Calculated properties

Tl2Sc2TeS6 (space group C2/m) was studied in r2SCAN + SOC, where its VB spin splitting equals 0.00 meV, its coefficient α of the SOC-induced valence-band spin splitting equals 0.00 eV Å, its conduction-band spin splitting equals 0.00 meV and its linear spin-splitting coefficient of the conduction band equals 0.00 eV Å.